CoMn2Sn3 (Cmmm)
functional: r2SCAN meta-GGA
largest atomic moment: 3.46 μB
magnetisation: 0.81 T
size of the spin polarisation at Fermi level: 11 %
lead of parallel spins over the best other order: 12 meV per magnetic atom

AlNiPd4 (Cmmm)
functional: r2SCAN meta-GGA
largest atomic moment: 0.89 μB
magnetisation: 0.00 T
size of the spin polarisation at Fermi level: 0.00 %
lead of parallel spins over the best other order: -11 meV per magnetic atom

InMn2N (P6_3/mmc)
functional: DFT (PBEsol)
largest atomic moment: 1.48 μB
magnetisation: 0.00 T
size of the spin polarisation at Fermi level: 0.00 %
lead of parallel spins over the best other order: -124 meV per magnetic atom

FeIr5La4 (Pbam)
functional: r2SCAN meta-GGA
largest atomic moment: 2.97 μB
magnetisation: 0.00 T
size of the spin polarisation at Fermi level: 0.00 %
lead of parallel spins over the best other order: -26 meV per magnetic atom

Ni2Se3Sn (P2_1)
functional: r2SCAN meta-GGA
largest atomic moment: 0.91 μB
magnetisation: 0.00 T
size of the spin polarisation at Fermi level: 0.00 %

Cu5LiO12Pt6 (P2/m)
functional: r2SCAN meta-GGA
largest atomic moment: 0.57 μB
magnetisation: 0.03 T
size of the spin polarisation at Fermi level: 15 %
lead of parallel spins over the best other order: -19 meV per magnetic atom

CaCeN3Ti (C2/c)
functional: r2SCAN meta-GGA
largest atomic moment: 0.88 μB
magnetisation: 0.13 T
lead of parallel spins over the best other order: 1 meV per magnetic atom

AgC2Zr4 (P6_3/mmc)
functional: r2SCAN meta-GGA
remark: the magnetic order is undecided
largest atomic moment: 0.08 μB
magnetisation: 0.07 T
size of the spin polarisation at Fermi level: 34 %

Ba8O24Ru4TaW3 (Pm-3m)
functional: r2SCAN meta-GGA
largest atomic moment: 0.23 μB
magnetisation: 0.02 T
size of the spin polarisation at Fermi level: 96 %
lead of parallel spins over the best other order: 16 meV per magnetic atom

Ni3ReTe8 (P-3m1)
functional: r2SCAN meta-GGA
largest atomic moment: 0.98 μB
magnetisation: 0.00 T
size of the spin polarisation at Fermi level: 0.00 %
lead of parallel spins over the best other order: -10 meV per magnetic atom

FeNaPt2 (Pnma)
functional: r2SCAN meta-GGA
largest atomic moment: 3.33 μB
magnetisation: 0.00 T
size of the spin polarisation at Fermi level: 0.00 %
lead of parallel spins over the best other order: -44 meV per magnetic atom

AlNi2O6Ta (R3)
functional: r2SCAN+U
largest atomic moment: 1.71 μB
magnetisation: 0.00 T
lead of parallel spins over the best other order: -3 meV per magnetic atom

MgMnN2 (Pnma)
functional: r2SCAN meta-GGA
largest atomic moment: 2.46 μB
magnetisation: 0.00 T
lead of parallel spins over the best other order: -27.4 meV per magnetic atom

Co2HfSi (Cmcm)
functional: r2SCAN meta-GGA
largest atomic moment: 1.24 μB
magnetisation: 0.00 T
lead of parallel spins over the best other order: -111 meV per magnetic atom

FeLi15NO7 (Cm)
functional: r2SCAN meta-GGA
largest atomic moment: 2.95 μB
magnetisation: 0.00 T
lead of parallel spins over the best other order: -10 meV per magnetic atom

MnSiTa (Pnma)
functional: r2SCAN meta-GGA
largest atomic moment: 2.24 μB
magnetisation: 0.58 T
size of the spin polarisation at Fermi level: 31 %
lead of parallel spins over the best other order: 41 meV per magnetic atom

BaCo6Fe6Sn6 (P-3)
functional: r2SCAN meta-GGA
largest atomic moment: 2.89 μB
magnetisation: 0.94 T
size of the spin polarisation at Fermi level: 12 %
lead of parallel spins over the best other order: 26.1 meV per magnetic atom

Ti14V8SiCH3Se42 (R3)
functional: r2SCAN+rVV10
remark: the magnetic order is undecided
largest atomic moment: 2.07 μB
magnetisation: 0.05 T
size of the spin polarisation at Fermi level: 26 %
lead of parallel spins over the best other order: -8 meV per magnetic atom

NaO2 (Pnma)
functional: r2SCAN meta-GGA
largest atomic moment: 0.31 μB
magnetisation: 0.00 T
lead of parallel spins over the best other order: -9 meV per magnetic atom

AlGdMgO4 (Pnma)
functional: r2SCAN meta-GGA
remark: the magnetic order is undecided
largest atomic moment: 6.84 μB
magnetisation: 0.00 T
lead of parallel spins over the best other order: 0.0 meV per magnetic atom

Bi4Nb10O36TcW (P-1)
functional: r2SCAN meta-GGA
remark: the magnetic order is undecided
largest atomic moment: 1.58 μB
magnetisation: 0.05 T
lead of parallel spins over the best other order: 0.0 meV per magnetic atom

Fe3Cd (P42/mcm)
functional: r2SCAN meta-GGA
largest atomic moment: 2.96 μB
magnetisation: 1.70 T
size of the spin polarisation at Fermi level: 53 %
lead of parallel spins over the best other order: 54 meV per magnetic atom

Bi4Mn2Ni2Rh (P4_2/m)
functional: r2SCAN meta-GGA
largest atomic moment: 3.95 μB
magnetisation: 0.53 T
size of the spin polarisation at Fermi level: 14 %
lead of parallel spins over the best other order: 14 meV per magnetic atom

KTe2V (C2/m)
functional: r2SCAN+rVV10
remark: the magnetic order is undecided
largest atomic moment: 2.14 μB
magnetisation: 0.21 T
size of the spin polarisation at Fermi level: 77 %
lead of parallel spins over the best other order: 2 meV per magnetic atom